First-principles data

Compound & Space group & Case & Theory & Computed lowest direct bandgap [eV] \\
\hline
NaCa3Bi2H & Immm & - & HISS+SOC & 1.641 \\
Sr$_2$CuO$_2$Br(11$\bar{2}$0) surface & R$\bar{3}$m, #166 & d$_{slab}$ = 6.0 Å & PBEsol+U+D3 & 1.993 \\